With HSE06 on r²SCAN geometries, we obtain for a Zn atom (bonded to 4 O at 1.93 to 2.07 Å) in a-InGaZnO4 (quenched sample no. 4, free of defects) (remark: such values missed their lab check; a learned potential made the glass) a ⁶⁷Zn quadrupolar coupling constant C_Q of 17.7 MHz.